Calculated properties

With r²SCAN, we obtain for SrAu9In2 (space group R-3m) a theoretical band gap with spin-orbit coupling of 0.00 eV.
With r²SCAN, we obtain for LaAgAu2 (space group No. 59) a theoretical band gap with spin-orbit coupling of 0.00 eV.
With r²SCAN, we obtain for Zr3AuS (space group Cmcm) a theoretical band gap with spin-orbit coupling of 0.00 eV.
Calculations on Ta3SiC (space group No. 63) with r²SCAN yield a theoretical band gap with spin-orbit coupling of 0.00 eV.
Calculations on Y6BiAs2Se3 (space group C2/m) with r2SCAN+rVV10 yield a theoretical band gap with spin-orbit coupling of 0.00 eV.
Calculations on FePt6Cu5 (space group No. 71) with r²SCAN yield a theoretical band gap with spin-orbit coupling of 0.00 eV.
With r2SCAN+rVV10, we obtain for La6Bi5Te (space group No. 12) a theoretical band gap with spin-orbit coupling of 0.00 eV.
With HSE, we obtain for TaPd2Se3 (space group No. 11) a theoretical band gap with spin-orbit coupling of 0.00 eV.
Calculations on Sc4CuAuC2 (space group P-6m2) with r²SCAN yield a theoretical band gap with spin-orbit coupling of 0.00 eV.
Calculations on TaNbNi4Ir2 (space group Amm2) with r²SCAN yield a theoretical band gap with spin-orbit coupling of 0.00 eV.
Calculations on LaPd6Au6 (space group No. 71) with r²SCAN yield a theoretical band gap with spin-orbit coupling of 0.00 eV.
Calculations on BaZn2InSn (space group No. 129) with r²SCAN yield a theoretical band gap with spin-orbit coupling of 0.00 eV.
With r²SCAN, we obtain for Ba2Zn2SnGe (space group No. 187) a theoretical band gap with spin-orbit coupling of 0.00 eV.
With r²SCAN, we obtain for Ti2NbAuC (space group P4/mmm) a theoretical band gap with spin-orbit coupling of 0.00 eV.
Calculations on Ca2Ir3InGa4 (space group No. 115) with r²SCAN yield a theoretical band gap with spin-orbit coupling of 0.00 eV.
With r2SCAN+rVV10, we obtain for MnTa2Se5 (space group Cmcm) a theoretical band gap with spin-orbit coupling of 0.00 eV.
Calculations on TiTaSi (space group No. 70) with r²SCAN yield a theoretical band gap with spin-orbit coupling of 0.00 eV.
Calculations on MgPt4Zn3 (space group No. 139) with r²SCAN yield a theoretical band gap with spin-orbit coupling of 0.00 eV.
Calculations on Fe4Rh3Pt (space group No. 51) with r²SCAN yield a theoretical band gap with spin-orbit coupling of 0.00 eV.
With r²SCAN, we obtain for Fr3MnH6 (space group No. 225) a theoretical band gap with spin-orbit coupling of 0.00 eV.
With HSE, we obtain for LaSbTe (space group No. 129) a theoretical band gap with spin-orbit coupling of 0.00 eV.
With r²SCAN, we obtain for Cs4YAc3O8 (space group R-3m) a theoretical band gap with spin-orbit coupling of 2.36 eV.
Calculations on Ca2Au3 (space group No. 63) with r²SCAN yield a theoretical band gap with spin-orbit coupling of 0.00 eV.
With r2SCAN+U, we obtain for Tl2FeRhO6 (space group No. 146) a theoretical band gap with spin-orbit coupling of 0.00 eV.
Calculations on MnPd4Au2 (space group No. 1) with r²SCAN yield a theoretical band gap with spin-orbit coupling of 0.00 eV.
Calculations on ZnPt2Se3 (space group No. 164) with HSE yield a theoretical band gap with spin-orbit coupling of 0.00 eV.
Calculations on PtAuSb (space group No. 12) with HSE yield a theoretical band gap with spin-orbit coupling of 0.00 eV.
Calculations on Mg3PtGa3 (space group No. 12) with r²SCAN yield a theoretical band gap with spin-orbit coupling of 0.00 eV.
With HSE, we obtain for LaPt3P (space group No. 107) a theoretical band gap with spin-orbit coupling of 0.00 eV. Measurements on LaPt3P (antiperovskite-based tetragonal, P4/nmm) find a band gap of 0 eV (a metal, no gap).
With HSE, we obtain for BiSb (space group No. 44) a theoretical band gap with spin-orbit coupling of 0.00 eV.
With HSE, we obtain for YNiBi (space group No. 186) a theoretical band gap with spin-orbit coupling of 0.00 eV.
Calculations on LaPt2Zn2 (space group No. 139) with r²SCAN yield a theoretical band gap with spin-orbit coupling of 0.00 eV.